Computed values

With r²SCAN+rVV10, we obtain for MgBeSn2As4 in I-4 an elastic constant (C11) of 88.4 GPa, an elastic constant (C12) of 47.8 GPa, an elastic constant (C13) of 46.8 GPa, an elastic constant (C33) of 97.7 GPa, an elastic constant (C44) of 42.9 GPa and an elastic constant (C66) of 43.7 GPa.
Calculations on palladium platinum germanide (Pd2PtGe4) in C2/m with DFT (r2SCAN) yield an elastic constant (C11) of 268 GPa, an elastic constant (C12) of 92.8 GPa, an elastic constant (C13) of 87.3 GPa, an elastic constant (C22) of 132 GPa, an elastic constant (C23) of 104 GPa and an elastic constant (C33) of 207 GPa.
With DFT (r2SCAN), we obtain for Re3B in Cmcm (remark: elastically unstable) an elastic constant (C44) of -19.0 GPa, an elastic constant (C55) of 261 GPa and an elastic constant (C66) of 242 GPa.
Calculations on C3H8ON2 in Fdd2 with r²SCAN+rVV10 yield an elastic constant (C11) of 14.4 GPa, an elastic constant (C12) of 10.9 GPa, an elastic constant (C13) of 5.9 GPa, an elastic constant (C22) of 16.0 GPa, an elastic constant (C23) of 3.8 GPa and an elastic constant (C33) of 57.7 GPa.
With DFT (r2SCAN), we obtain for Ge1 K1 S5 Ta1 in P-1 an elastic constant (C24) of 2.6 GPa, an elastic constant (C25) of -3.2 GPa, an elastic constant (C26) of 14.9 GPa, an elastic constant (C34) of 4.1 GPa, an elastic constant (C35) of -13.8 GPa and an elastic constant (C36) of -1.6 GPa.
With DFT (r2SCAN), we obtain for Ta4Mn intermetallic in I4/m an elastic constant (C16) of 8.4 GPa.
Calculations on La3CuAl in C2/m with DFT (r2SCAN) yield an elastic constant (C44) of 13.5 GPa, an elastic constant (C55) of 16.9 GPa, an elastic constant (C66) of 25.0 GPa, an elastic constant (C15) of 2.6 GPa, an elastic constant (C25) of -3.3 GPa and an elastic constant (C35) of -2.7 GPa.
With DFT (r2SCAN), we obtain for Hf2Ni4GaAl in P-3m1 an elastic constant (C11) of 288 GPa, an elastic constant (C12) of 124 GPa, an elastic constant (C13) of 112 GPa, an elastic constant (C33) of 274 GPa, an elastic constant (C44) of 68.0 GPa and an elastic constant (C14) of 4.8 GPa.
Calculations on strontium copper germanide (Sr2CuGe) in P21/m with DFT (r2SCAN) yield an elastic constant (C46) of -0.9 GPa.
Calculations on Mg2CrRh3 in Cmmm with DFT (r2SCAN) yield an elastic constant (C44) of 94.3 GPa, an elastic constant (C55) of 95.6 GPa and an elastic constant (C66) of 59.2 GPa.
With DFT (r2SCAN), we obtain for ScCoB4 in Pbam an elastic constant (C44) of 147 GPa, an elastic constant (C55) of 157 GPa and an elastic constant (C66) of 243 GPa.
With DFT (r2SCAN), we obtain for RuAl4 intermetallic in Cm an elastic constant (C44) of 75.7 GPa, an elastic constant (C55) of 65.6 GPa, an elastic constant (C66) of 52.8 GPa, an elastic constant (C15) of -0.6 GPa, an elastic constant (C25) of 4.6 GPa and an elastic constant (C35) of 12.7 GPa.
With DFT (r2SCAN), we obtain for Ni2PdAs in Cmcm an elastic constant (C11) of 227 GPa, an elastic constant (C12) of 150 GPa, an elastic constant (C13) of 155 GPa, an elastic constant (C22) of 240 GPa, an elastic constant (C23) of 146 GPa and an elastic constant (C33) of 238 GPa.
With r²SCAN+rVV10, we obtain for silver niobium telluride (Ag3NbTe4) in P-43m an elastic constant (C11) of 45.2 GPa, an elastic constant (C12) of 12.4 GPa and an elastic constant (C44) of 8.6 GPa.
With DFT (r2SCAN), we obtain for Y4RuCu3 intermetallic in P4/mmm an elastic constant (C11) of 145 GPa, an elastic constant (C12) of 52.4 GPa, an elastic constant (C13) of 54.8 GPa, an elastic constant (C33) of 131 GPa, an elastic constant (C44) of 37.8 GPa and an elastic constant (C66) of 34.4 GPa.
With DFT (r2SCAN), we obtain for MgTi5 in P-6m2 (remark: elastically unstable) an elastic constant (C11) of 145 GPa, an elastic constant (C12) of 97.2 GPa, an elastic constant (C13) of 52.1 GPa, an elastic constant (C33) of 189 GPa and an elastic constant (C44) of -1.2 GPa.
With DFT (r2SCAN), we obtain for Sr2Ag3Ga2 intermetallic in Cmcm an elastic constant (C11) of 77.7 GPa, an elastic constant (C12) of 23.7 GPa, an elastic constant (C13) of 42.0 GPa, an elastic constant (C22) of 88.3 GPa, an elastic constant (C23) of 32.3 GPa and an elastic constant (C33) of 76.1 GPa.
With DFT (r2SCAN), we obtain for La2CoCu2 intermetallic in C2/m an elastic constant (C46) of -4.8 GPa.
Calculations on aluminum titanium chloride (Al2TiCl8) in P21/c with r²SCAN+U+rVV10 yield an elastic constant (C46) of 0.3 GPa.
Calculations on lutetium copper oxide (LuCuO2) in P63/mmc with DFT (r2SCAN) yield an elastic constant (C11) of 203 GPa, an elastic constant (C12) of 69.1 GPa, an elastic constant (C13) of 102 GPa, an elastic constant (C33) of 323 GPa and an elastic constant (C44) of 15.4 GPa.
Calculations on NdTiGe in P4/nmm with DFT (r2SCAN) yield an elastic constant (C11) of 135 GPa, an elastic constant (C12) of 68.4 GPa, an elastic constant (C13) of 47.5 GPa, an elastic constant (C33) of 119 GPa, an elastic constant (C44) of 49.2 GPa and an elastic constant (C66) of 79.2 GPa.
Calculations on cobalt zinc germanide (CoZnGe) in P4/nmm with DFT (r2SCAN) yield an elastic constant (C11) of 214 GPa, an elastic constant (C12) of 77.6 GPa, an elastic constant (C13) of 90.9 GPa, an elastic constant (C33) of 263 GPa, an elastic constant (C44) of 43.2 GPa and an elastic constant (C66) of 85.9 GPa.
Calculations on lutetium cobalt boride (LuCo3B2) in P6/mmm with DFT (r2SCAN) yield an elastic constant (C11) of 414 GPa, an elastic constant (C12) of 103 GPa, an elastic constant (C13) of 147 GPa, an elastic constant (C33) of 364 GPa and an elastic constant (C44) of 154 GPa.
Calculations on manganese aluminum silicide (Mn2AlSi) in Pmmm with DFT (r2SCAN) yield an elastic constant (C11) of 264 GPa, an elastic constant (C12) of 75.5 GPa, an elastic constant (C13) of 11.5 GPa, an elastic constant (C22) of 175 GPa, an elastic constant (C23) of 70.0 GPa and an elastic constant (C33) of 284 GPa.
Calculations on ScNiPdIn intermetallic in F-43m with DFT (r2SCAN) yield an elastic constant (C11) of 169 GPa, an elastic constant (C12) of 113 GPa and an elastic constant (C44) of 68.6 GPa.
Calculations on As2 Ba5 O1 Pt1 in Cmc21 with r²SCAN+rVV10 yield an elastic constant (C44) of 10.7 GPa, an elastic constant (C55) of 28.3 GPa and an elastic constant (C66) of 22.2 GPa.
Calculations on strontium holmium sulfide (SrHo2S4) in Pnma with DFT (r2SCAN) yield an elastic constant (C44) of 43.3 GPa, an elastic constant (C55) of 27.9 GPa and an elastic constant (C66) of 32.8 GPa.
With DFT (r2SCAN), we obtain for Zr4Rh7Sn6 in Im-3m an elastic constant (C11) of 257 GPa, an elastic constant (C12) of 115 GPa and an elastic constant (C44) of 87.2 GPa.
With r²SCAN+rVV10, we obtain for cesium cadmium bromide (Cs3CdBr5) in I4/mcm an elastic constant (C11) of 20.6 GPa, an elastic constant (C12) of 7.5 GPa, an elastic constant (C13) of 11.6 GPa, an elastic constant (C33) of 21.4 GPa, an elastic constant (C44) of 11.0 GPa and an elastic constant (C66) of 8.2 GPa.
With DFT (r2SCAN), we obtain for iridium zinc silicide (IrZn2Si) in P63/mmc an elastic constant (C11) of 313 GPa, an elastic constant (C12) of 189 GPa, an elastic constant (C13) of 63.5 GPa, an elastic constant (C33) of 275 GPa and an elastic constant (C44) of 57.2 GPa.
Calculations on Co2In3 in C2/m with DFT (r2SCAN) yield an elastic constant (C44) of 39.5 GPa, an elastic constant (C55) of 60.4 GPa, an elastic constant (C66) of 21.3 GPa, an elastic constant (C15) of 11.7 GPa, an elastic constant (C25) of -2.3 GPa and an elastic constant (C35) of -4.8 GPa.
Calculations on NiCu12Zn3 intermetallic in P4/mmm with DFT (r2SCAN) yield an elastic constant (C11) of 191 GPa, an elastic constant (C12) of 138 GPa, an elastic constant (C13) of 138 GPa, an elastic constant (C33) of 190 GPa, an elastic constant (C44) of 86.0 GPa and an elastic constant (C66) of 91.4 GPa.